## m-HfO2, Au_i, total spin moment of 1 μB in the 0 charge state and 0 μB in the -1 charge state
DFT-HSE06 results
remark: one charge is never the lowest (negative U); one vibration describes it poorly; the host also self-traps holes; such barriers missed their lab check, and real ones can be far lower
classical capture barrier from the configuration-coordinate curves (hole capture at charge -1): 2.05 eV
Marcus capture barrier (hole capture at charge -1): 0.84 eV

## c-Si, Pd_Si, total spin moment of 0 μB in the +2 charge state and 1 μB in the +1 charge state
DD-r²SCAN results
remark: from an extrapolated curve; such barriers missed their lab check, and real ones can be far lower
classical capture barrier from the configuration-coordinate curves (electron capture at charge +2): 2.02 eV